First-principles data

MACE-MPA-0 (machine-learned potential) run on Al6PAs5 (C2, monoclinic) finished: VRH shear modulus G = 36.94 GPa, Hill-averaged Young's modulus = 97.10 GPa, VRH Poisson's ratio = 0.314, empirically estimated Vickers hardness = 5.579 GPa, longitudinal wave velocity of the polycrystalline aggregate = 6.306 km s⁻¹, S-wave velocity of the polycrystalline material = 3.283 km s⁻¹
HSE12 run on Sn2Pt3S2Se8 (P3m1), Te substituting for S (next to 3 Pt), 1 in 6 finished: density of states N(E) averaged over approximately EF ± 0.4 eV = 0.051 states/eV per atom
r2SCAN+D3(BJ) run on SnHgSe2 (R3m, rhombohedral), two-dimensional (2D) nanosheet, 3-layer-thick film (remark: doubtful) finished: WF = 4.26 eV
r²SCAN run on La3AgSiSe7 (P63, hexagonal), Sb_Se (site 1 of 3), on 1 of 28 sublattice sites finished: ΔE_sub = 2.93 eV